Simulation summary

Crystal & Symmetry & Method & Result \\
\hline
Ti$_6$Be$_{23}$ & Fm$\bar{3}$m, cubic & r2SCAN & plasma frequency 2.60 eV; rms Fermi velocity 2.91 ×10⁵ m/s; resistivity times mean free path 24.9 ×10⁻¹⁶ Ω m²; spin polarisation of current 2 % \\
Sr$_2$Rh$_2$O$_7$ & Fd$\bar{3}$m, cubic & r2SCAN & computed band gap 0.00 eV \\
ScHf$_2$Si$_2$ & P4/mbm, tetragonal & r2SCAN & states at the Fermi level 0.64 per eV per atom \\
Mg$_4$Rh$_3$Au & R$\bar{3}$m, rhombohedral & r2SCAN & states at the Fermi level per eV per atom of its element (Rh 4d) 0.59; states at the Fermi level per eV per atom of its element (Au 5d) 0.068 \\